Within PET-MAD-S 1.6+D3(BJ) (machine-learned potential), W3MoSe8 (Imm2) (-2.25% biaxial strain in the (010) plane) is found to have a cell volume per atom of 20 Å³ per atom.